Simulation summary

r2SCAN+D4 predicts that C1 Lu2 (R3̄m) (remark: the magnetic order is undecided) has a maximum atomic magnetic moment μ_max of 0.01 μB, a Js of 0.03 T and an absolute value of the spin polarization at EF of 34 %.
r2SCANh predicts that Mg23 N16 Sn1 (P1) has a net spin moment of 0.00 μB/atom.
hybrid DFT (HSE06) predicts that CuPS (Pnma) has a computed electronic band gap of 0.53 eV.
DFT (r2SCAN) predicts that the (202̄1) face of Br3 Li1 Pb3 Se4 Si1 (P3̄) has a surface energy of 0.19 J/m².